formula & system & method & remark & quartet–doublet electronic energy gap (E_Q − E_D) [eV] \\
\hline
gaseous W(NtBu)2⁻ & doublet, anion of: bis(tert-butylimido)tungsten & ωB97M-V//ωB97X-D3(BJ) & - & 0.21 \\
gaseous Co(MeCp)2 & name: bis(methylcyclopentadienyl)cobalt & B2GP-PLYP-D3(BJ)//ωB97X-D3(BJ) & - & 0.69 \\
gaseous TaMe2 & name: dimethyltantalum & ωB97M-V//ωB97X-D3(BJ) & - & 0.21 \\
gaseous MoOClBr⁻ & doublet, anion of: bromochlorooxomolybdenum & PBE0-D3(BJ)//ωB97X-D3(BJ) & - & 0.10 \\
gaseous Mo(CO)3(NH3)⁺ & doublet, cation of: amminetricarbonylmolybdenum & r2SCAN-D4//ωB97X-D3(BJ) & - & 0.57 \\
gaseous RuBr2(CO)2⁺ & doublet, cation of: dibromodicarbonylruthenium & ωB97M-V//ωB97X-D3(BJ) & a ground state's spin is unsure & 0.09 \\
gaseous TiMe2⁻ & doublet, anion of: dimethyltitanium & r2SCAN-D4//ωB97X-D3(BJ) & - & 0.17 \\
gaseous Mo(CO)(NO) & name: carbonyl(nitrosyl)molybdenum & ωB97M-V//ωB97X-D3(BJ) & the quartet is spin-contaminated, so the true gap may differ much; a ground state's spin is unsure & 0.01 \\
gaseous Rh(OH)⁻ & doublet, anion of: hydroxorhodium & PBE0-D3(BJ)//ωB97X-D3(BJ) & a ground state's spin is unsure & 0.02 \\
gaseous Ta(NH2)2 & name: diamidotantalum & r2SCAN-D4//ωB97X-D3(BJ) & - & 0.12 \\
gaseous MoCp(OMe)2 & name: (cyclopentadienyl)dimethoxomolybdenum & PBE0-D3(BJ)//ωB97X-D3(BJ) & - & 0.05 \\
gaseous RuO(OH)2⁺ & doublet, cation of: dihydroxooxoruthenium & r2SCAN-D4//ωB97X-D3(BJ) & - & 0.15 \\